hexagonal TaW₃N₆ [P6₃/mcm], (20-23) surface plane by r²SCAN -> surface energy 2.4 J/m2
CsSi3BP4 [P21/m], (001) surface, against: Si by band alignment in G0W0 (on r2SCAN's bands) -> ionisation energy by G0W0 2.32 eV, electron affinity by G0W0 -0.19 eV, barrier for electrons from silicon by G0W0 4.80 eV, barrier for holes from silicon by G0W0 -3.61 eV, limiting barrier from silicon by G0W0 -3.61 eV
triclinic Cu₁₃Ge₂ [P-1] by r²SCAN -> volume 12 Å³/atom
rhombohedral ScTi₂Tc₄ [R-3m], (10-10) surface plane by r²SCAN -> surface energy 2.8 J/m2
monoclinic Ni₁₁Pt₂₀Cu₄Au₄Zn₃ [C2/m] by r²SCAN (remark: the magnetic order is undecided) -> magnetic moment 0.4 μB/atom
tetragonal HfTaSiBO₈ [I-4m2] by r²SCAN -> volume 10 Å³/atom
Nd3SbSe3 [R3c] by r²SCAN -> shear modulus 35 GPa, Young's modulus 89 GPa
rhombohedral Y₂₃Ir₂₀ [R-3m] by r²SCAN -> formation energy -0.9 eV/atom
orthorhombic PtGeTe [Pca2₁] by r2SCAN+rVV10 -> shear modulus 74 GPa, Young's modulus 186 GPa
MnAt2 [P-3m1] by r2SCAN+rVV10 -> magnetic moment 0.0 μB/atom
orthorhombic CdBe₄Te₅ [Pmn2₁] by r2SCAN+rVV10 -> magnetic moment 0.0 μB/atom
monoclinic Li₂Ni₃O₆ [C2] by a learned potential, on a structure that the potential relaxed and DFT didn't -> volume by a learned potential, on a structure that it relaxed and DFT didn't 8.65 Å³ per atom, formation energy by a learned potential, on a structure that it relaxed and DFT didn't -1.343 eV per atom, energy above rivals by a learned potential, on a structure that it relaxed and DFT didn't 66 meV per atom
Lu8O11 [P1] by r²SCAN -> bulk modulus 148 GPa
orthorhombic Mg₃TeSe₂ [Imm2] by r2SCAN+rVV10 -> shear modulus 16 GPa, Young's modulus 43 GPa
tetragonal Ag₂MgO₄ [I4₁/amd] by HSE -> calculated least direct gap 2.56 eV
monoclinic Hg₈Cd₇PdO₁₆ [P2₁/c], (10-4) surface plane by r²SCAN -> surface energy 0.7 J/m2